{"formula": "InSe3", "sg": "P1, triclinic", "xc": "optB88-vdW", "computed direct gap Eg,dir [eV]": 0.665}
{"formula": "BaSiTe3", "sg": "P-1, triclinic", "case": "(010) surface plane, d_slab = 7.7 Å", "xc": "hybrid DFT (HSE06)", "computed direct gap Eg,dir [eV]": 2.033}